DFT results

ordered Mg₀.₇₅Cd₀.₂₅ (Pm3̄m) by DFT (PBEsol) => formation energy -0.07 eV atom⁻¹; vs measured: CdMg3 (P63/mmc): formation enthalpy = -22.6 kJ/mol, or -0.0586 eV/atom (298 K)
ordered Cd₀.₇₅Hg₀.₂₅Te (R3m), pressurized to 0.5 GPa by Stillinger-Weber (force field) => lowest Γ-point phonon frequency excluding acoustic modes (imaginary reported as negative) 31.59 1/cm
Co2ZnGe2 (P-3m1) by r2SCAN meta-GGA => ρph(300 K) in the ab plane 13.55 μΩ-cm, phonon-limited electrical resistivity ρc at 300 K 25.50 μΩ-cm, electron-phonon interaction constant lambda 0.297, mean free path of electrons at 300 K 7.744 nm
BeZnSe2 (Pna21), at 3 GPa by MACE-MPA-0 (machine-learned potential) => volume per atom 19.7 Å^3/atom